DFT results

Q: What does HSE06 give for orthorhombic Al2GaYN4 in Pmm2 (uniaxial [010] strain of +3.6%)?
A: The volume is 12.3 Å³ per atom.

Q: What does PET-MAD-S 1.6 (machine-learned potential) give for beta-Sn in I41/amd (-0.5% uniaxial strain along [001])?
A: The lowest optical phonon at the zone centre (negative if imaginary) is 40.07 cm⁻¹.

Q: What does PET-OMat-S (machine-learned potential) give for Al5AsSb4 in R3m (+3% uniaxial strain along [1-100])?
A: The volume is 29.3 Å³ per atom.

Task: estimate the r2SCAN result for ScBiV2O8 in I-4m2.
Answer: density 5.116 g/cm³, mean distance to the nearest neighbour 1.808 Å, lattice constant a 7.077 Å, lattice constant c 6.272 Å, mean distance from Bi to its 8 nearest neighbours 2.405 Å and mean distance from Sc to its 8 nearest neighbours 2.293 Å

Task: estimate the mBEEF result for Mg2MoPt3 in P4/mmm.
Answer: volume 14.9 Å³ per atom

Task: estimate the PET-MAD-S 1.6 (machine-learned potential) result for CdO in P3m1.
Answer: mean lattice thermal conductivity at 300 K 7.323 W/(m K), lattice thermal conductivity across the c axis at 300 K 7.901 W/(m K), lattice thermal conductivity along the c axis at 300 K 6.166 W/(m K) and mean lattice thermal conductivity at 300 K with a single isotope of each element 7.542 W/(m K)

Task: estimate the PBEsol result for cubic Au4YMg in F-43m.
Answer: Poisson's ratio (Hill average) 0.385, longitudinal speed of sound in a polycrystal 3.570 km/s, transverse speed of sound in a polycrystal 1.543 km/s and elastic Debye temperature 192.9 K

Task: estimate the LDA result for InGaF6 in R-3.
Answer: volume 12.0 Å³ per atom

Q: What does r2SCAN give for TiAl3-type InPd3 in I4/mmm (uniaxial [110] strain of +1.5%)?
A: The density of states within about 0.2 eV of the Fermi level is 0.355 states/eV per atom, the mean Fermi velocity is 7.352 10⁵ m/s, the energy relative to the unstrained cell is 1.072 meV/atom and the uniaxial stress, positive in tension is 1.417 GPa.

Q: What does PBEsol give for tetragonal WCrSr2O6 in I4/m?
A: The computed band gap is 0.00 eV.

Q: What does optPBE-vdW give for orthorhombic VNb2CN2 in Amm2?
A: The computed band gap is 0.00 eV.

Q: What does r2SCAN give for monoclinic GaNaAs in C2/m (at 1.5 GPa)?
A: The computed band gap is 0.54 eV.

Task: estimate the r²SCAN+SOC result for tetragonal Cu2Hf3 in I4/mmm (at 4 GPa).
Answer: density of states within about 0.2 eV of the Fermi level 0.666 states/eV per atom

Q: What does r²SCAN+rVV10 give for orthorhombic Mn2Fr2Br5Cl in Amm2 (remark: not the ground state)?
A: The computed band gap is 2.19 eV.

Q: What does SCAN+rVV10 give for Nb3Rh in Pm-3n?
A: The formation energy is -0.37 eV per atom.

Q: What does PBEsol+U give for BaYB2O6 in R-3 (on the lattice of BaScB2O6)?
A: The density of states within about 0.2 eV of the Fermi level is 0.793 states/eV per atom.